| formula | symmetry | functional | G [GPa] | modulus of elasticity [GPa] |
|---|---|---|---|---|
| Ag2HgSnTe3S | Cm | r2SCAN+rVV10 | 13 | 34 |